DFT results

Compound & Symmetry & Theory & Remark & Mixing enthalpy with respect to P-3m1 SnSe₂ and P-3m1 WSe₂ [meV/atom] \\
\hline
SnW₃Se₈ & P-3m1 & optB88-vdW & doubtful: it includes the strain energy of another functional's geometry & 99.47 \\